amorphous InGaZnO4 (cooled at 270 K/ps), Zn atom (bonded to 5 O at 1.93 to 2.27 Å), defect-free, quenched sample 4
functional: r²SCAN with semicore states
remark: such values missed their lab check; a learned potential made the glass
C_Q(⁶⁷Zn): 24.5 MHz